compound; space group; experiment; method; result
BaPrInTiO6; Pc, #7; -; r2SCAN; "density 6.68 g/cm³; energy above competing phases 25 meV/atom"
Cr3ZnB (chromium zinc boride); P4mm, #99; -; r2SCAN; "density 5.72 g/cm³; energy above competing phases 444 meV/atom; cohesive energy 3.38 eV/atom; states at Fermi level 0.30 per eV per atom"
MgNb2RuSe6 (magnesium niobium ruthenium selenide); Pm, #6; -; r2SCAN+rVV10; "density 6.56 g/cm³; energy above competing phases 67 meV/atom; cohesive energy 4.76 eV/atom; states at Fermi level 0.11 per eV per atom"
intermetallic LiHgPb2; P-3m1, #164; -; r2SCAN; "density 9.92 g/cm³; energy above competing phases 122 meV/atom; cohesive energy 1.99 eV/atom; states at Fermi level 0.40 per eV per atom"
NaBa3Co4N4; Pma2; -; r2SCAN; "density 5.12 g/cm³; energy above competing phases 47 meV/atom; cohesive energy 4.17 eV/atom"
NiCr2ZrO6; P-1; -; r2SCAN+U+rVV10; "density 5.44 g/cm³; energy above competing phases 54 meV/atom"
ZrGeTe3; Fdd2, #43; -; r2SCAN+rVV10; "density 5.93 g/cm³; cohesive energy 4.11 eV/atom"
Mn3Zn3C (manganese zinc carbide); Pbcm, #57; -; PBEsol; "density 7.99 g/cm³; energy above competing phases 90 meV/atom; states at Fermi level 0.60 per eV per atom"
OsSb2O7; P21/c, #14; -; r2SCAN+rVV10; "density 8.14 g/cm³; energy above competing phases 19 meV/atom; cohesive energy 4.78 eV/atom; states at Fermi level 0.08 per eV per atom"
Ca7B2 (calcium boride); C2/m, #12; -; r2SCAN; "density 1.72 g/cm³; energy above competing phases 45 meV/atom; cohesive energy 3.08 eV/atom; states at Fermi level 0.98 per eV per atom"
Ca2Pd2O5; Pm; -; r2SCAN; "density 5.53 g/cm³; energy above competing phases 50 meV/atom; cohesive energy 4.72 eV/atom"
hexagonal mercury(II) oxide; -; "density 11.14 g/cm³ (trigonal); HgO (rhombic, Pnma): cohesive energy 2.0619 eV per atom (0 K)"; r2SCAN+rVV10; "density 11.21 g/cm³; cohesive energy 2.24 eV/atom"